DFT results

Task: estimate the DFT (r2SCAN) result for an Rh atom inserted into amorphous Ta<sub>2</sub>O<sub>5</sub> (charge +2, mean over cells) (remark: a learned potential made the glass).
Answer: Bader atomic charge of Rh at the migration starting point 1.09 e, initial-state total magnetic moment for migration 1 μ_B, distance between Rh and the closest neighboring atom in the initial configuration for migration 1.97 Å and strain energy of the glass in the initial state of migration 1.93 eV

Q: What does r²SCAN on r²SCAN+rVV10 geometries give for a surface Rh atom (bonded to 9 Rh, and to O of the adsorbate; 0.1 Å above the adsorbate-free surface's top heavy atom) beside intact adsorbed SiMe3(OH) on bare Rh(111) slab (coverage 1.01 per nm²)?
A: The Bader atomic charge q(Rh) in the electronic ground state is 0.12 e and the Bader charge of Rh with the core hole (hole charge included) is -0.01 e.